Computed values

tetragonal In<sub>2</sub>GaF<sub>5</sub> [I4mm], uniaxial strain ε = +1% along [110]
functional: rVV10
V/N: 20 Å³/atom

Ca2NF [Fd-3m]
functional: r2SCAN
V/N: 15 Å³/atom